First-principles data

ωB97M-V//r²SCAN+rVV10 predicts that the reaction O-H* + HfCl4 → O-HfCl3* + HCl at a full inhibitor layer of 1,2,4-triazole (bound by triazole + OH* → C2H2N3* + H2O; 3.4 per nm²), less one molecule per cell, on amorphous SiO2 with 4.1 OH/nm² (1.45 nm² periodic slab model) (remark: not checked against measurements; one patch of a glass that a learned potential made; the slab has a lower form) has a transition-state energy (relative to the separated reactants) of -1.03 eV, an activation barrier (from the adsorbed state) of 0.78 eV, a shift of the transition-state energy by the inhibitor (inhibited less uninhibited surface, each at its best site) of -0.32 eV, a reaction energy (from the separated reactants to the adsorbed products) of -1.67 eV and a reaction energy (from the separated reactants to the separated products) of -1.25 eV.